{"compound": "K₂Cu₂GeSe₄ (001) surface", "space_group": "Ibam", "method": "r2SCAN+rVV10", "semilocal ionization energy [eV]": 1.98, "depth of the conduction band minimum below the vacuum level in semilocal DFT [eV]": 1.03}
{"compound": "tricalcium tellurate (Ca₃TeO₆)", "space_group": "P2₁/c", "system": "(010) surface plane", "method": "r2SCAN+rVV10", "semilocal ionization energy [eV]": 6.99, "depth of the conduction band minimum below the vacuum level in semilocal DFT [eV]": 2.55}
{"compound": "wurtzite-derived Zn₂PN₃ (310) surface", "system": "atoms: as cut", "method": "r2SCAN+rVV10", "semilocal ionization energy [eV]": 6.22, "depth of the conduction band minimum below the vacuum level in semilocal DFT [eV]": 3.09}
{"compound": "Cu2BeSiS4", "space_group": "I-4", "system": "(110) surface", "method": "r2SCAN+rVV10", "remark": "a learned potential puts a cut that couldn't be used 0.14 J/m² lower", "semilocal ionization energy [eV]": 5.47, "depth of the conduction band minimum below the vacuum level in semilocal DFT [eV]": 3.36}
{"compound": "Cu₂AlBSe₄ (102) surface", "space_group": "I4̄", "system": "against: water", "method": "r2SCAN+rVV10", "semilocal ionization energy [eV]": 5.30, "depth of the conduction band minimum below the vacuum level in semilocal DFT [eV]": 3.44}
{"compound": "LiSi₂N₃ (110) surface", "space_group": "Cmc2₁", "system": "atoms: as cut", "method": "r2SCAN+rVV10", "semilocal ionization energy [eV]": 5.50, "depth of the conduction band minimum below the vacuum level in semilocal DFT [eV]": -0.20}
{"compound": "cubic BZO (100) surface", "method": "r2SCAN+rVV10", "remark": "from the mean of two faces 1.6 eV apart", "semilocal ionization energy [eV]": 4.86, "depth of the conduction band minimum below the vacuum level in semilocal DFT [eV]": 1.13}
{"compound": "Rb₂GeTeO₆ (112̄0) surface", "space_group": "R3", "method": "r2SCAN+rVV10", "semilocal ionization energy [eV]": 6.30, "depth of the conduction band minimum below the vacuum level in semilocal DFT [eV]": 2.77}
{"compound": "Ca2BeSi2O7", "space_group": "P-421m", "system": "(001) surface", "method": "r2SCAN+rVV10", "semilocal ionization energy [eV]": 3.32, "depth of the conduction band minimum below the vacuum level in semilocal DFT [eV]": -2.44}
{"compound": "ordered Cd₀.₂₅Zn₀.₇₅S (110) surface", "space_group": "I4̄2m", "method": "r2SCAN+rVV10", "semilocal ionization energy [eV]": 6.30, "depth of the conduction band minimum below the vacuum level in semilocal DFT [eV]": 3.96}
{"compound": "Cd₅OS₄ (120) surface", "space_group": "I4̄", "method": "r2SCAN+rVV10", "semilocal ionization energy [eV]": 6.25, "depth of the conduction band minimum below the vacuum level in semilocal DFT [eV]": 5.17}
{"compound": "MgZrO3", "space_group": "R-3", "system": "(0001) surface", "method": "r2SCAN+rVV10", "remark": "about 1.3 eV more on a face of like energy", "semilocal ionization energy [eV]": 6.01, "depth of the conduction band minimum below the vacuum level in semilocal DFT [eV]": 0.94}
{"compound": "Ba₃Er₂O₅Br₂ (001) surface", "space_group": "I4/mmm", "system": "atoms: as cut", "method": "r²SCAN", "remark": "4f levels left out", "semilocal ionization energy [eV]": 6.12, "depth of the conduction band minimum below the vacuum level in semilocal DFT [eV]": 1.84}
{"compound": "Ag₂CdSiS₄ (010) surface", "space_group": "Pc", "method": "r2SCAN+rVV10", "semilocal ionization energy [eV]": 6.18, "depth of the conduction band minimum below the vacuum level in semilocal DFT [eV]": 4.32}
{"compound": "InAsO₃ (001) surface", "space_group": "Pnma", "method": "r2SCAN+rVV10", "semilocal ionization energy [eV]": 5.97, "depth of the conduction band minimum below the vacuum level in semilocal DFT [eV]": 3.31}
{"compound": "SrPbCl₂F₂ (100) surface", "space_group": "P4mm", "method": "r²SCAN", "remark": "a learned potential puts a cut that couldn't be used 0.24 J/m² lower", "semilocal ionization energy [eV]": 7.29, "depth of the conduction band minimum below the vacuum level in semilocal DFT [eV]": 2.71}
{"compound": "ZnIn₂SnO₆ (112̄0) surface", "space_group": "R3", "method": "r2SCAN+rVV10", "remark": "from the mean of two faces 0.4 eV apart; about 0.9 eV less on a face of like energy; a learned potential puts a cut that couldn't be used 0.26 J/m² lower", "semilocal ionization energy [eV]": 7.80, "depth of the conduction band minimum below the vacuum level in semilocal DFT [eV]": 5.92}
{"compound": "Sr₃GeS₄ (112̄0) surface", "space_group": "R3m", "method": "r2SCAN+rVV10", "remark": "a learned potential puts a cut that couldn't be used 0.11 J/m² lower", "semilocal ionization energy [eV]": 3.17, "depth of the conduction band minimum below the vacuum level in semilocal DFT [eV]": 1.65}
{"compound": "magnesium orthogermanate (Mg₂GeO₄)", "space_group": "Pnma", "system": "(100) surface plane", "method": "r²SCAN", "semilocal ionization energy [eV]": 5.95, "depth of the conduction band minimum below the vacuum level in semilocal DFT [eV]": 1.60}
{"compound": "BST 50/50 (BaSrTi₂O₆)", "space_group": "Fm3̄m", "system": "(100) surface plane", "method": "r²SCAN", "remark": "from the mean of two faces 3.5 eV apart; the crystal distorts in a learned potential", "semilocal ionization energy [eV]": 5.09, "depth of the conduction band minimum below the vacuum level in semilocal DFT [eV]": 2.89}
{"compound": "Ba₂TiSi₂O₈ (110) surface", "space_group": "P4bm", "method": "r²SCAN", "remark": "a learned potential puts a cut that couldn't be used 0.13 J/m² lower", "semilocal ionization energy [eV]": 6.62, "depth of the conduction band minimum below the vacuum level in semilocal DFT [eV]": 2.23}
{"compound": "Pr3TaO4Cl6", "space_group": "P63/m", "system": "(10-10) surface", "method": "r2SCAN+rVV10", "remark": "4f levels left out", "semilocal ionization energy [eV]": 8.73, "depth of the conduction band minimum below the vacuum level in semilocal DFT [eV]": 4.50}
{"compound": "Ga₄SnSb₂Se (102) surface", "space_group": "I4̄2m", "method": "r2SCAN+rVV10", "semilocal ionization energy [eV]": 4.70, "depth of the conduction band minimum below the vacuum level in semilocal DFT [eV]": 4.22}
{"compound": "Hg3BeTe4", "space_group": "I-42m", "system": "(001) surface, against: water", "method": "r2SCAN+rVV10", "remark": "about 0.5 eV more on a face of like energy", "semilocal ionization energy [eV]": 4.83, "depth of the conduction band minimum below the vacuum level in semilocal DFT [eV]": 4.24}
{"compound": "Pb3(BO3)2", "space_group": "P-1", "system": "(101) surface", "method": "r2SCAN+rVV10", "remark": "a learned potential puts a cut that couldn't be used 0.06 J/m² lower", "semilocal ionization energy [eV]": 5.26, "depth of the conduction band minimum below the vacuum level in semilocal DFT [eV]": 2.63}
{"compound": "Ag₂HgGeS₄ (010) surface", "space_group": "Pc", "system": "atoms: as cut", "method": "r2SCAN+rVV10", "semilocal ionization energy [eV]": 5.47, "depth of the conduction band minimum below the vacuum level in semilocal DFT [eV]": 4.61}
{"compound": "Sn₄(CO₃)I₆·H₂O (001) surface", "space_group": "P2₁/m", "method": "r2SCAN+rVV10", "semilocal ionization energy [eV]": 5.11, "depth of the conduction band minimum below the vacuum level in semilocal DFT [eV]": 2.85}
{"compound": "Zn2SnO4", "space_group": "P4122", "system": "(001) surface", "measured": "Zn2SnO4 (Fd-3m): ionisation energy 7.94 eV, electron affinity 4.1 eV", "method": "r2SCAN+rVV10", "semilocal ionization energy [eV]": 6.50, "depth of the conduction band minimum below the vacuum level in semilocal DFT [eV]": 4.52}
{"compound": "MgAl₂Se₄ (0001) surface", "space_group": "R3̄m", "method": "r2SCAN+rVV10", "semilocal ionization energy [eV]": 5.19, "depth of the conduction band minimum below the vacuum level in semilocal DFT [eV]": 3.45}
{"compound": "zircon-type dysprosium orthoarsenate (100) surface", "method": "r²SCAN", "remark": "4f levels left out", "semilocal ionization energy [eV]": 8.24, "depth of the conduction band minimum below the vacuum level in semilocal DFT [eV]": 3.41}
{"compound": "La2Sn2O7", "space_group": "Fd-3m", "system": "(211) surface", "method": "r2SCAN+rVV10", "remark": "from the mean of two unlike faces; about 0.3 eV more on a face of like energy", "semilocal ionization energy [eV]": 5.84, "depth of the conduction band minimum below the vacuum level in semilocal DFT [eV]": 2.28}
{"compound": "Zn₄TeSe₂S (102) surface", "space_group": "I4̄", "method": "r2SCAN+rVV10", "semilocal ionization energy [eV]": 5.80, "depth of the conduction band minimum below the vacuum level in semilocal DFT [eV]": 3.95}